First-principles data

r²SCAN+rVV10 run on BiGaAl2S6 (space group C2/c), at 300 K finished: phonon frequency at 50% of cumulative κ_lat (grain size 100 nm) = 46 cm⁻¹, phonon frequency at 90% of cumulative κ_lat (grain size 100 nm) = 189 cm⁻¹